DFT results

RhPdZnAl in P4mm, (110) surface plane, 4.3 Å thick film | DFT-r2SCAN | surface energy per unit area: 1.73 J/m²
LaYGeSe in R3m, (11$\bar{2}$0) surface plane, 6.3 Å thick film | DFT-r2SCAN | workfunction: 3.32 eV
In$_3$Al$_2$N$_2$P$_3$ in R3m, (11$\bar{2}$0) surface plane, 5.7 Å thick film | rMS-RPBEl | calculated minimum direct band gap: 1.013 eV
TiTaNb$_2$N$_4$ in P4mm, (110) surface plane, 6.5 Å thick film | DFT-HSE06 | N(E) within ~0.2 eV of E$_F$: 0.225 states/eV per atom
4M-YSeF, I on the Se site (site 4 of 4), substituted fraction x = 1/16 | MS0 (remark: doubtful: it includes the strain energy of another functional's geometry) | substitutional energy: 2.14 eV
Sr$_2$CoVO$_6$ in Fm$\bar{3}$m | PET-OMat-S (machine-learned potential) | K$_0$: 154 GPa
Sc$_3$SiSe in P2$_1$/m | DFT-r2SCAN | volume per atom: 22.0 A^3/atom
Nb$_3$Ag$_2$ in I4/mmm, (110) surface plane, 4.7 Å thick film | HISS | calculated energy band gap: 0.00 eV
Ca$_2$Ni$_4$ZnP$_3$ in P$\bar{4}$m2, neutral Ca-site vacancy, 30-atom host supercell | HSE12s | N(E) within ~0.4 eV of E$_F$: 0.351 states/eV per atom
Ca$_2$AgAl$_7$ in P$\bar{4}$m2, Li on the Ag site, substituted fraction x = 1/4 | DFT-r2SCAN | lattice parameter a: 4.266 Å | unit cell dimension c: 11.43 Å | average of the 4 shortest interatomic distances from the doping site: 2.653 Å | volumetric strain based on volume per atom: 0.321 %
AgHg2InSeS3 in Cm | PET-MAD-S 1.6 (machine-learned potential) | polycrystalline shear wave velocity: 1.408 km/s | Debye temperature derived from elastic moduli: 159.5 K
Ca2SnSe4 in Cmmm | N12-SX | calculated ε(lowest unoccupied) − ε(highest occupied): 1.241 eV
BaCrS$_2$ in P4/nmm, (100) surface plane, 9.1 Å thick film | DFT-PBEsol | surface energy per unit area: 0.66 J/m²
ScNi$_2$P$_2$ in P$\bar{3}$m1, Ta on the Sc site, substituted fraction x = 1/6 | AM05 | N(E) within ~0.4 eV of E$_F$: 0.689 states/eV per atom
TiZnGa, (11$\bar{2}$0)-cut slab, ca. 8 Å thick | vdW-DF2 | N(E) within ~0.2 eV of E$_F$: 0.746 states/eV per atom
Mg$_2$Hg$_8$S$_2$Te$_7$Se in Pm | PET-MAD-S 1.6 (machine-learned potential) | volume per atom: 32.5 A^3/atom
Sc2Te3 in R-3c, (0001) surface, 9.9 Å film | DFT (LDA) (remark: doubtful: it includes the strain energy of another functional's geometry) | surface energy per unit area: 0.12 J/m²
Sr$_2$CuO$_3$ in Immm, P on the O site (next to 2 Cu), substituted fraction x = 1/15 | HISS (remark: doubtful: the cells may be in different spin or electronic states, so their differences needn't come from the stated change) | N(E) within ~0.4 eV of E$_F$: 0.007 states/eV per atom
MgHfN2 in I41/amd, Zn substituting for Mg, 1 in 8 | DFT-r2SCAN | substitutional energy: 2.35 eV
Ga$_2$AlP$_2$As in Pmm2, neutral interstitial O, 24-atom host supercell | DFT-HSE06 | calculated max. energy gap near E$_F$: 1.794 eV | calculated ε(lowest unoccupied) − ε(highest occupied): 1.794 eV
TiNbAlN in P-6m2 | DFT-r2SCAN | lattice parameter a: 3.002 Å | unit cell dimension c: 13.91 Å
NbRu$_2$Al in Fm$\bar{3}$m, Mg on the Al site, substituted fraction x = 1/8 | BEEF-vdW | N(E) within ~0.4 eV of E$_F$: 0.273 states/eV per atom
PbAl2TiO6 in C2/c | DFT-HSE06 | calculated max. energy gap near E$_F$: 4.903 eV | calculated ε(lowest unoccupied) − ε(highest occupied): 4.903 eV
InAl$_2$P$_2$As in Imm2 | SOGGA | volume per atom: 22.6 A^3/atom